Simulation summary

r2SCAN+rVV10 predicts that a bilayer of GaSe-type GaInS2 (S-Ga-In-S from the bottom) on SnS2 in AbC AbbA stacking (sites lettered from the bottom, anions in capitals, strained to a common lattice) (remark: not checked against measurements) has a d<sub>int</sub> (distance between the layers' facing atomic planes) of 3.083 Å, a Δφ (electrostatic potential in vacuum, above minus below) of -402.6 mV, an interlayer shear frequency ω<sub>S</sub> in the rigid-layer model of 17.2 cm-1, an ω<sub>LBM</sub> (rigid layers) of 28.9 cm-1 and an electron transfer from the bottom layer to the top layer of -1.20 ×10¹² cm⁻².
optB86b-vdW gives a bilayer of GaSe-type GaInSe2 (Se-Ga-In-Se from the bottom) on GaSe-type GaInSe2 (Se-In-Ga-Se from the bottom) in AbbA BccB stacking (stacking listed bottom to top, anions in uppercase) (remark: not checked against measurements; sensitive to the choice of valence shells) a d<sub>int</sub> (distance between the layers' facing atomic planes) of 3.128 Å.
rev-vdW-DF2 gives a bilayer of PtSSe (Se-Pt-S from the bottom) on ZrS2 in AbC AcB stacking (sites lettered from the bottom, anions in capitals, strained to a common lattice) (remark: not checked against measurements; sensitive to the choice of valence shells) a d<sub>int</sub> (distance between the layers' facing atomic planes) of 2.989 Å.
r2SCAN+rVV10 gives a bilayer of GaSe-type Ga2SSe (S-Ga-Ga-Se from the bottom) on SnS2 in AbC AbbA stacking (stacking sequence read from the bottom up, capital letters denote anions, lattice-matched by strain) (remark: not checked against measurements) a d<sub>int</sub> (distance between the layers' facing atomic planes) of 3.103 Å, a Δφ (electrostatic potential in vacuum, above minus below) of 242.2 mV, an interlayer shear frequency ω<sub>S</sub> in the rigid-layer model of 16.8 cm-1, an ω<sub>LBM</sub> (rigid layers) of 28.7 cm-1 and an electron transfer from the bottom layer to the top layer of -0.96 ×10¹² cm⁻².